{"compound": "Zr2NbO6", "space_group": "P-3m1", "method": "revPBE", "DOS near EF (about ±0.2 eV) [states/eV per atom]": 0.659}